DFT (PBEsol) run on Pt4Cu3 (I4/mmm), (100) surface, 4.1 Å film finished: surface energy σ = 2.21 J/m^2